Simulation summary

The (10-10) surface of SiB5CP5 [P3m1] was studied in r2SCAN+rVV10 (remark: may be polar), where its surface energy σ equals 2.60 J/m2.

Within r2SCAN+U, a Mn2CrSbO6(10-17) slab [R32, rhombohedral] is found to have a surface energy σ of 1.09 J/m2.

Within PBEsol, a Zr3Ge2C2(0001) slab [R-3m, rhombohedral] is found to have a surface energy σ of 1.03 J/m2.

Within r²SCAN, the (100) surface plane of MnFe6Si (manganese iron silicide) [Pm-3, cubic] is found to have a surface energy σ of 2.14 J/m2.

Within r²SCAN, a Zn2(NH2)F3(101) slab [P21, monoclinic] is found to have a surface energy σ of 0.40 J/m2.

Within r2SCAN+rVV10, the (0001) surface of Ba2La2As3 [R-3m] is found to have a surface energy σ of 0.28 J/m2.

a ZnBeScAlO5(101) slab [Pbam, orthorhombic] was studied in r²SCAN, where its surface energy σ equals 1.28 J/m2.

Within r²SCAN, an Al17P18H3(01-12) slab [R3m, rhombohedral] (remark: may be polar) is found to have a surface energy σ of 1.07 J/m2.